DFT results

1. Co2FeAl in Fm-3m, V substituting for Co, 1 in 16: MACE-MPA-0 (machine-learned potential) energy of substitution 0.88 eV
2. Ga5AlSb6 in Pmm2, In substituting for Al, 1 in 4: HSE energy of substitution 0.21 eV
3. Nb₁₃Rh₃ in Amm2, Au-for-Rh substitution (next to 12 Nb and 2 Rh), 1 in every 6 substituted: N12 (remark: doubtful: it includes the strain energy of another functional's geometry) energy of substitution 0.79 eV
4. HfTi₅N₅ in P-1, C-for-N substitution (site 1 of 3), 1 in every 15 substituted: GGA-PBEsol (remark: doubtful: two programs disagree under PBEsol) energy of substitution 1.94 eV
5. A15 Nb3Al in Pm-3n, Ni substituting for Al, 1 in 8: SevenNet-0 (machine-learned potential) energy of substitution 0.64 eV
6. In₄AlAs₃Sb₂ in P1, Pb-for-In substitution (site 2 of 4), 1 in every 12 substituted: r²SCAN (remark: doubtful) energy of substitution 1.14 eV
7. TlSe-type InGaTe2 in I4/mcm, Rh substituting for Ga, 1 in 8: r²SCAN energy of substitution 1.64 eV
8. Co₅NiS₈ in F-43m, Cu-for-Ni substitution, 1 in every 4 substituted: PET-OMat-S (machine-learned potential) energy of substitution 0.36 eV
9. Co₂AgAl₄ in R3m, Pt-for-Co substitution (3-fold site), 1 in every 8 substituted: r²SCAN (remark: doubtful: it includes the strain energy of another functional's geometry) energy of substitution -1.59 eV
10. CaRuPd₂Ga₄ in R-3m, Hf-for-Ca substitution, 1 in every 4 substituted: TM (remark: doubtful: it includes the strain energy of another functional's geometry) energy of substitution 0.65 eV
11. SiO2 in P6322, Cr substituting for Si, 1 in 12: r²SCAN energy of substitution 3.81 eV
12. Mg2PN3 in Cmc21, Pb substituting for P, 1 in 8: HSE (remark: doubtful: it includes the strain energy of another functional's geometry) energy of substitution 9.17 eV
13. Pb₅CdSe₃Te₃ in P1, Sb-for-Te substitution (next to 1 Cd and 5 Pb), 1 in every 6 substituted: vdW-DF2 (remark: doubtful: it includes the strain energy of another functional's geometry) energy of substitution 1.52 eV
14. Au₇AgSn₂Sb₂ in C2/m, Ge-for-Sn substitution, 1 in every 8 substituted: HSE (remark: doubtful: it includes the strain energy of another functional's geometry) energy of substitution 0.38 eV
15. InGa₄AlP₆ in C2, Sn-for-In substitution, 1 in every 4 substituted: PET-MAD-S 1.6 (machine-learned potential) energy of substitution 0.59 eV
16. rock salt titanium carbide, Ag-for-Ti substitution, 1 in every 16 substituted: r2SCAN+D3(BJ) energy of substitution 7.62 eV
17. CdSe in Fm-3m, Zr substituting for Cd, 1 in 27: GGA-PBEsol energy of substitution -2.43 eV
18. Ti3NTe in Cmcm, Bi substituting for Ti (site 2 of 2), 1 in 18: PET-MAD-S 1.6 (machine-learned potential) energy of substitution 3.63 eV
19. Mn6IrCo in P-6m2, Zn substituting for Co, 1 in 6: GGA-PBEsol energy of substitution 0.37 eV
20. Al₂MnWO₈ in Cmmm, Mg-for-Al substitution, 1 in every 4 substituted: GGA-PBEsol energy of substitution 2.46 eV
21. MgPt₅As in P4/mmm, Li-for-Mg substitution, 1 in every 4 substituted: rSCAN (remark: doubtful: it includes the strain energy of another functional's geometry) energy of substitution 1.18 eV
22. Rb2SeBr4 in I4/mmm, I substituting for Br, 1 in 16: vdW-DF3-opt1 energy of substitution 0.34 eV
23. Sc₃NiAu₂ in P4/mmm, Cu-for-Au substitution, 1 in every 8 substituted: PET-OMAD-S (machine-learned potential) energy of substitution 1.04 eV
24. HgO in P3221, As substituting for Hg, 1 in 12: rVV10 energy of substitution -0.90 eV